Simulation summary

According to DFT-HSE06, a nearest-neighbor F_O–Zr_La pair in hexagonal lanthanum oxide (q = -1, S = 1/2, 6-fold coordinated O site with a mean La–O distance of 2.73 Å, approximate C1 symmetry) (remark: the cell is far too small for this state) has a N↑ − N↓ summed over all F atoms of 0.00 electrons, a N↑ − N↓ summed over all La atoms of 0.54 electrons, a N↑ − N↓ summed over all O atoms of 0.46 electrons and a N↑ − N↓ summed over all Zr atoms of 0.00 electrons.

At the DFT-r2SCAN level, orthorhombic SnAg3 (Pmmn, orthorhombic) (D0ₐ-type (b < c < a), uniaxial tensile stress along [001]) shows a smallest Christoffel matrix eigenvalue ρv² over all directions at 12.5% tensile strain of 3.5 GPa and a smallest Christoffel matrix eigenvalue ρv² over all directions at 15% tensile strain of 1.4 GPa.

At the DFT-r2SCAN level, an O atom (of a hydroxyl; neighbours Ga at 2.00 Å (which has 5 O), Zn at 2.04 Å (4 O), In at 2.35 Å (6 O); H at 0.974 Å; 0.97 Å from the defect) at interstitial H (charge +1; as a hydroxyl; nearest metals Ga at 2.4 Å, In at 2.5 Å, Zn at 2.6 Å, Zn at 2.7 Å and In at 3.2 Å) in amorphous 2:1:3 indium-gallium-zinc oxide (remark: such values missed their lab check; a learned potential made the glass; includes a lasting rearrangement of the glass) shows a ¹⁷O QCC (C_Q) of -5.55 MHz and a quadrupolar asymmetry of 0.26.

According to DFT-PBEsol, a single W atom adsorbed on the Pt(111) surface at 1/4 ML S coverage (remark: not checked against measurements; it has partly or wholly broken a bond of the surface; the added element's arrangement is assumed) has a lowest hopping diffusion barrier of 0.826 eV.

According to RPBE//rev-vdW-DF2, O2/Ir(211) precovered with hfac at a density of 1.6 nm⁻² (1.82 nm² cell, hfac: hexafluoroacetylacetonate) (remark: the same calculation in rev-vdW-DF2 missed its lab check on clean surfaces) has an adsorbate binding energy (negative = attractive) of -2.23 eV.

At the HISS level, the point defect V_Y in bixbyite yttrium oxide (on Y bonded to 6 O at 2.28 Å on average, magnetization 2 μB per cell at charge +1 and 1 μB per cell at charge 0) (remark: such values missed their lab check) shows a luminescence band width at 0 K for capture of an electron by the defect with charge +1 of 0.57 eV.

At the HSE06 on r2SCAN geometries level, an In atom (neighbours O at 2.07, 2.08, 2.20 and 2.23 Å; nearest metal Zn at 3.19 Å; 2.08 Å from the defect) with the most spin in its sphere at an O vacancy holding one H (charge 0; as H on metal; the missing O was bonded to 2 In and 2 Zn; nearest metals Zn at 2.0 Å, In at 2.1 Å, In at 2.1 Å, Zn at 3.2 Å and Zn at 3.5 Å) in amorphous In-Ga-Zn oxide (In:Ga:Zn = 5:1:3) (remark: not checked against measurements; a learned potential made the glass; it may ionize in a larger cell; this method's Ga and In couplings were 30 to 70% too small in two measured radicals; the isotropic part lacks core polarization; this form is never the stable one in HSE06) shows an isotropic hyperfine constant A_iso of ¹¹⁵In of 3430 MHz, a principal ¹¹⁵In hyperfine coupling constant of least magnitude of 3348 MHz, a principal value of A(¹¹⁵In) with the second-largest magnitude of 3352 MHz and a largest-magnitude eigenvalue of the In-115 hyperfine matrix of 3589 MHz.

At the DD-PBE0 on HSE06 geometries level, Ca on Ga's site next to a vacancy of O in β-Ga2O3 (C2/m) (charge +3, spin 1, on the Ga site with 4 O at a mean 1.84 Å and the O site with 3 Ga at a mean 1.91 Å, about C1 symmetry, nucleus: Ga with 4 O at 1.82 to 1.86 Å, 3.38 Å from the atom with the most spin) shows a ∫(ρ↑ − ρ↓) dV over the atom's Voronoi cell of -0.002 electrons.

According to HISS, the point defect As_In in ZB indium phosphide (μ_tot(q = +1) = 1 μB, μ_tot(q = 0) = 0 μB) (remark: such values missed their lab check) has an Eem for electron capture at q = +1 (vertical, if radiative) of 0.39 eV, a vertical absorption energy for exciting an electron from the defect at charge 0 to the conduction band of 0.80 eV, a vertical PL energy, valence band hole captured by the defect at q = 0 of 0.93 eV and a vertical excitation energy from the VBM to the defect level, initial charge state +1 of 1.34 eV.

At the HSE06 at r2SCAN's lattice level, a nearest-neighbor B_Ga–N_i pair in wurtzite gallium nitride (charge +2, Cs symmetry, local vibrational mode: the highest of 11, shared by the defect's B and N) shows a mode frequency (harmonic) of 1375 1/cm.

At the LAK on r2SCAN geometries level, an In atom (neighbours O at 2.10, 2.12, 2.13, 2.14 and 2.37 Å; nearest metal In at 3.11 Å; 2.0 Å from the defect) with the most spin in its sphere at an O vacancy with one H 3.6 Å away (charge 0; as H on metal; the missing O was bonded to 4 In; the metals nearest to the vacant site are In at 2.0 Å, In at 2.2 Å, In at 2.4 Å, In at 2.5 Å and In at 3.5 Å) in amorphous InZnO_x (In/Zn = 5/1) (remark: not checked against measurements; a learned potential made the glass; it may ionize in a larger cell; the isotropic part lacks core polarization; this form is never the stable one in HSE06) shows an isotropic hyperfine constant A_iso of ¹¹⁵In of 1433 MHz, a principal ¹¹⁵In hyperfine coupling constant of least magnitude of 1377 MHz, a principal value of A(¹¹⁵In) with the second-largest magnitude of 1380 MHz and a largest-magnitude eigenvalue of the In-115 hyperfine matrix of 1542 MHz.

According to rev-vdW-DF2 on r2SCAN+rVV10 geometries, the reaction Si-N + CH3OH → Si-OCH3 + H-N of one molecule with one Si-N bond in glassy Si2N2O (one site chosen for a low TS energy: bond length 1.72 Å, Si under attack bound to 1 O and 3 N, departing N bound to 3 Si at 87° and 122° from the bond) (remark: the same calculation in r2SCAN+rVV10 missed its lab check on reaction energies; a learned potential made the glass; the attacked bond doesn't fully break) has a reaction energy ΔE referenced to the isolated molecule and the bare glass, negative if favorable of 0.28 eV.

According to rev-vdW-DF2, the band of the Mo-O stretch of O bonded to Al and Mo (one mode per cell) at the reacting site after the step O-MoF5* + H2O → O-MoF4(OH)* + HF (earlier: MoF6 binds at O-H and loses F as HF) on hydroxylated α-Al2O3(0001) slab bearing 15.3 bridging OH per square nanometer of surface (1.4 nm² per periodic cell) (remark: not checked against measurements; the product may have lower forms) has an absolute IR intensity A per cell (E-field perpendicular to the surface) of 130 km/mol.

At the LAK on r2SCAN geometries level, CdTe (F-43m) with Na replacing 6.25% of the Cd atoms (9.0×10²⁰ cm⁻³) (neutral dopant repeated periodically, cell clamped at the dopant-free r2SCAN+rVV10 lattice, SO coupling ignored) (remark: not checked against measurements) shows an energy of the VBM above the Fermi level for the undoped host at the same hole concentration, assuming rigid bands of 0.197 eV and a rigid-band density of states at the Fermi level of the undoped host at the same hole concentration of 7.2e+21 per eV per cm³.

At the r2SCAN+rVV10 level, Pca2_1 Hf0.5Zr0.5O2:(La,Gd) with 6.25% La and 6.25% Gd on the cation sublattice and 3.12% charge-compensating V_O on the O sublattice (fully relaxed, one Hf14Zr14La2Gd2O62 SQS, uniform shift-across (SA) switching path through Pbcm, O passing through the cation planes) (remark: this method missed its lab check; real films switch at far lower fields) shows an intrinsic Ec from the steepest slope of the path (forward) of 17.9 MV/cm and an intrinsic coercive field from the maximum slope of the switching path, backward of 31.0 MV/cm.

At the r2SCAN+rVV10 level, SrO-terminated tetragonal SrTiO3 (001), originally clean, after adsorbing 2.5 HF per square nanometre (1.21 nm² slab cell) shows an Ev of the slab's upper half relative to E_vac of -5.67 eV and a conduction band edge of the slab's upper half on the absolute (vacuum) scale of -3.07 eV.